DFT results

crystal & space group & case & theory & remark & result \\
\hline
pyrite-type SnN2 & - & neutral interstitial H atom, supercell of 24 atoms & SOGGA & - & computed largest energy gap near the Fermi level 0.496 eV; computed HOMO-LUMO gap 0.000 eV \\
Sc4TiIr5 & P4/mmm & Nb substituting for Ti, 1 in 4 & GGA-PBEsol & - & a 3.083 angstrom; lattice parameter c 16.84 angstrom; doped-site bond distance d_avg, averaged over the 8 nearest neighbours 2.698 angstrom; per-atom volume change ΔV/V0 0.441 % \\
AgInZrTe3 & P21/m & (010) surface, 6.1 Å film & mBEEF & doubtful: it includes the strain energy of another functional's geometry & E_surf 0.3 J m⁻² \\
LaIrCoO6 (11-20) surface & P312 & 5.0-Å-thick slab & HSE06 hybrid DFT & - & computed band-gap energy 2.5 eV \\